Ca2IrPd3Ga4 (space group P-4m2); DFT-HSE06; density of states within about 0.4 eV of the Fermi energy 0.334 states/eV per atom
CuCo₃Ni₂S₈ (space group #160), point defect Cd_Ni (4-fold site), 1-in-4 replacement; SG4; density of states within about 0.4 eV of the Fermi energy 0.422 states/eV per atom